DFT results

At the PBE0 level, S on O's site next to Sn on Zn's site in wurtzite ZnO (P63mc) shows a pair binding energy (positive if bound) for (S_O-Sn_Zn)•• formed from S_O× + Sn_Zn•• of 0.05 eV.
According to HSE06, a Zn vacancy in sphalerite TeZn has an E(-1/-2) - E_VBM of 0.61 eV and an E_CBM - E(-1/-2) of 1.71 eV.
At the r2SCAN level, the (01-1) surface of MgS2O7 (P-1) (ending in O over S and O, from the bulk band edges) shows an ionization energy of 9.7 eV.
According to r²SCAN+rVV10, the (0001) surface of NpO2F2 (R-3m) (ending in O over NpF2) has a Δz of surface O (positive away from the slab center) of 0.03 angstrom.
At the r²SCAN+rVV10 level, a neutral Se vacancy in trigonal Se (P3121) (Se-rich conditions) shows a ΔEf of 1.4 eV.
At the HSE06 level, Sb on Te's site in InGeTe3 (R-3) shows an E(+1/-1) - E_VBM of 0.69 eV and an E_CBM - E(+1/-1) of 0.45 eV.
According to r2SCAN, the (10-10) surface of 6H-SiC (P63mc) (ending in half a plane of SiC over SiC) has a Δz of surface Si (positive away from the slab center) of -0.19 angstrom and a Δz of surface C (positive away from the slab center) of -0.16 angstrom.
At the r2SCAN level, a complex of a Nb-for-Hf substitution and a C-for-O substitution in baddeleyite-type HfO2 (remark: C_O–Nb_Hf(+5) may not be converged) shows a metastable E(+6/+5) - E_VBM of 0.42 eV.
At the r2SCAN level, Lu3O6Sc (R-3) shows a formation energy per atom of -3.9 eV/atom.
According to r²SCAN with HSE06 band edges, an Al vacancy in ordered AgAlSe1.5S0.5 (C2) has a zero-phonon line for electron capture in charge state -1 of 1.28 eV, a Franck–Condon shift for electron capture at charge -1 of 1.77 eV, an average phonon energy for electron capture in charge state -1 of 21 meV, a lower bound on the electron–phonon coupling strength (Huang–Rhys S) for electron capture at defect charge -1 of 85.2 and a classical barrier for nonradiative electron capture in the -1 charge state of 0.03 eV.
According to r²SCAN with HSE06 band edges, a Zn vacancy in kesterite-type Ag2GeSe4Zn (in the growth regime where the defect forms most readily) (remark: further charges may be stable) has a formation energy with the Fermi level at midgap of 0.71 eV.
Experiment gives Ni2O4Si (Pnma) a density of 4.917 g/cm³ (olivine, X-ray density). At the r²SCAN+U level, Ni2O4Si (Pnma) shows a formation energy relative to the convex hull of 0.0 meV/atom and a calculated density of 4.89 g/cm3.
According to r2SCAN, a neutral Zn vacancy in SrNi4Zn8 (I4/mmm) (site 8i at 0.34 0 0, Zn-rich) has a ΔEf of 0.9 eV.
At the r2SCAN level, a neutral Bi vacancy in Bi7C12La21Mn8 (Fm-3m) (4b position, fractional coordinates (0.5, 0.5, 0.5), bismuth-rich conditions) shows a ΔEf of 3.2 eV.
According to r²SCAN with HSE06 band edges, a Si self-interstitial in O7Si2Y2 (P21/m) has a no. of unpaired e⁻ (charge -4) of 0.00.
According to r2SCAN, Hf3N2O3 (Cm) has a formation energy relative to the convex hull of 20 meV/atom, a cohesive energy (E_coh) of 7.62 eV/atom, a calculated density of 9.12 g/cm3 and an E_form (SOC) of -2.964 eV/atom.
At the CCSD(T) embedded in RPA+ level, interstitial Ar (Ar_i) diffusion in θ-Al2O3 (neutral) (remark: this method missed its lab check) shows a migration energy barrier in the [0 1 0] direction of 0.37 eV.
According to HSE06, the (1 0 0) surface of Ge4S6Si (Cc) (S termination above Ge, from the bulk band edges) has an E_vac − E_CBM of 3.7 eV.
At the r²SCAN with HSE06 band edges level, a N-for-O substitution in GaLiO6Si2 (C2/c) (8f site, fractional coordinates 0.11, 0.42, 0.14) (remark: The perfect crystal gains by a distortion that a defect or a carrier set off in another calculation, so it is probably unstable at 0 K, and these numbers are for the undistorted form) shows a zero-phonon line for electron capture in charge state 0 of 3.81 eV, a Franck–Condon shift for electron capture at charge 0 of 1.61 eV, an average phonon energy for electron capture in charge state 0 of 71 meV, a classical barrier for nonradiative electron capture in the 0 charge state of 0.75 eV, a PL peak position for radiative electron capture by the 0 charge state of 2.20 eV and an emission FWHM at room temperature for electron capture in charge state 0 of 0.85 eV.
According to r²SCAN+U, the (1 1 1) surface of InMoO4 (Cmmm) (O termination above O and InMo, from the bulk band edges) has an E_vac − E_CBM of 4.4 eV.
At the r²SCAN+rVV10 with HSE06 band edges level, interstitial H in As3Ge3Rb (Pnma) (in the growth regime where the defect forms most readily) (remark: further charges may be stable) shows a formation energy at the VBM for charge state +1 of 0.53 eV, a formation energy at the VBM for charge state 0 of 1.47 eV and a formation energy at the VBM for charge state -1 of 2.30 eV.
According to r2SCAN, the (0 0 1) surface of B2MgO5Sr (P21/c) (O termination above Sr) has an energy of occupied surface states above the valence band maximum of 0.54 eV, an offset of the empty surface band minimum below the bulk CBM of 0.42 eV and a half the trace of the surface stress tensor (tensile positive) of 1.4 N/m.
At the r2SCAN level, the (0 1 -1) surface of Mg2O7V2 (P-1) (O termination above O, from the bulk band edges) shows an E_vac − E_CBM of 5.5 eV.
According to r²SCAN with HSE06 band edges, an O vacancy in Al2Ca2O5 (Ima2) (8c site (0.01, 0.75, 0.24)) (remark: further charges may be stable) has an E(+2/+1) - E_VBM of 2.94 eV, an E_CBM - E(+2/+1) of 2.36 eV, an E(+1/0) - E_VBM of 3.75 eV and an E_CBM - E(+1/0) of 1.55 eV.
At the r²SCAN+rVV10 with HSE06 band edges level, a La-for-Ba substitution in ordered BaSe0.25S0.75 (Cmmm) (4g (0.24, 0, 0), in the defect's most favourable growth limit) (remark: further charges may be stable) shows a formation energy at the VBM for charge state +1 of -2.61 eV and a formation energy at the VBM for charge state 0 of 0.35 eV.
At the r²SCAN with HSE06 band edges level, a N vacancy in BeLiN (P21/c) shows an E(0/-1) - E_VBM of 3.90 eV and an E_CBM - E(0/-1) of 0.00 eV.
According to r²SCAN with HSE06 band edges, interstitial Mg in MgBeO2 (Pna21) (remark: further charges may be stable) has an E(+2/0) - E_VBM of 5.93 eV and an E_CBM - E(+2/0) of 0.63 eV.
At the r²SCAN+rVV10 level, the (1 0 0) surface of HgIn4SeTe2 (P2/m) (HgSe termination above 2 In) shows a WF of 4.7 eV.
At the r²SCAN+U level, a random alloy of LaV0.75Pd0.25O3 (P21/c) shows a mixing energy of 0.3 meV/atom, a mixing enthalpy interaction parameter of 0.007 eV per shared site, a calculated density of 6.68 g/cm3 and a V/V_Vegard − 1 of 1.2 %.
According to r²SCAN with HSE06 band edges, a N-for-S substitution in hexagonal Ga2S3 (6a site at x = 0.0, y = 0.35, z = 0.87, growth conditions giving the lowest defect formation energy) (remark: further charges may be stable) has a formation energy at the VBM for charge state 0 of 2.25 eV and a formation energy at the VBM for charge state -1 of 2.88 eV.
At the HSE06 level, the (0 1 0) surface of PRhSb (P21/c) (SbP termination above Rh, from the bulk band edges) shows an E_vac − E_CBM of 4.7 eV.
According to r²SCAN with HSE06 band edges, a N-for-O substitution in Mg5O6Zn (C2/m) (Wyckoff 4i, x = 0.25, y = 0, z = 0.75, growth conditions giving the defect its lowest formation energy) has a formation energy at the VBM for charge state +3 of 2.63 eV, a formation energy at the VBM for charge state +2 of 2.75 eV, a formation energy at the VBM for charge state 0 of 3.40 eV and a formation energy at the VBM for charge state -1 of 5.54 eV.